Calculated properties

a-La2Si2O7, reaction Si-O + HBr → Si-Br + H-O of one molecule with one Si-O bond, one scissile bond of 1.66 Å selected for a low-lying transition state, with 4 O around the target Si and 2 Si around the leaving O, whose other bond is at 123° to it by transition-state theory on r2SCAN+rVV10 (remark: not checked against measurements; a learned potential made the glass; other bonds change too; the highest of 2 saddles; the molecule is no longer intact at the start; rough, as the saddle's unstable mode wasn't resolved; no tunnelling or back reaction) → log10 of the prefactor in s⁻¹ (including the zero-point term, 25 °C) 12.2, log10 of the prefactor in s⁻¹ (including the zero-point term, 400 °C) 12.7, log10 of the prefactor in s⁻¹ (including the zero-point term, 900 °C) 12.8
a-GeS2, reaction S-S + HBr → S-Br + H-S of one molecule with one S-S bond, at one 2.06 Å bond picked for a low transition state, with the attacked S bonded to 1 S and 1 Ge, and the leaving S to 2 S at an angle of 107° to the bond by transition-state theory on r2SCAN+rVV10 (remark: not checked against measurements; a learned potential made the glass; the highest of 3 saddles; a higher saddle may lie on the way; no tunnelling or back reaction) → log10 of the prefactor in s⁻¹ (including the zero-point term, 900 °C) 12.4